Calculated properties

Hg1 Pb3 S1 Te3 (#6); HSE; calculated band gap: 1.2 eV
β-LiAl (#227), +0.75% (110) biaxial strain; PET-MAD-S 1.6 (machine-learned potential); volume: 16 Å³ per atom
In3Al2PSb4 (R3m), +3% biaxial strain in the (0001) plane; HSE; calculated band gap: 0.2 eV
Al1 Pt2 Si1 Zn4 (#187); TASK; calculated band gap: 0.0 eV
Ga1 Ru2 Y2 (#71); r²SCAN (remark: without LO-TO splitting); top optical phonon: 211 cm⁻¹
Nb1 W7 (#123); LDA (remark: doubtful); density of states within about 0.2 eV of the Fermi level: 0.383 states/eV per atom
H1 W1 (#194); GGA-PBEsol; density of states within about 0.4 eV of the Fermi level: 0.366 states/eV per atom
Ti2Ru4AgAl3 (P4mm); HSE; calculated band gap: 0.0 eV
Co1 La1 P1 (#109), keeping the LaRhP lattice; r²SCAN (remark: without LO-TO splitting); top optical phonon: 294 cm⁻¹
Bi1 La1 Na2 S4 (#10), +0.5% [100] uniaxial strain; optB86b-vdW; calculated band gap: 1.9 eV
O8 Sc1 V2 Y1 (#82), -0.75% (001) biaxial strain; r²SCAN; lattice constant a: 4.904 Å; lattice constant c: 10.99 Å; density: 4.568 g/cm³; mean distance to the nearest neighbour: 1.810 Å; shortest distance from Sc to its first shell of neighbours: 2.210 Å; longest distance from Sc to its first shell of neighbours: 2.295 Å
Nb2 O7 Sc2 (#12); LAK; density of states within about 0.4 eV of the Fermi level: 0.229 states/eV per atom
Sc2RuFe (P4/mmm); HSE (remark: doubtful); volume: 17 Å³ per atom
ε-Ti2N (#136), +0.75% [110] uniaxial strain; GFN1-xTB (tight binding) (remark: without LO-TO splitting); top optical phonon: 362 cm⁻¹
Pd1 Pt2 Si1 (#69); BLYP (remark: doubtful: it includes the strain energy of another functional's geometry); energy of formation: -0.3 eV per atom
Ba1 F1 Ge1 (#166); GGA-PBEsol; lowest optical phonon at the zone centre (negative if imaginary): 69.96 cm⁻¹